Computed values

Hf5Au3 in P4/mmm; DFT-r2SCAN; volume: 20.1 Å³ per atom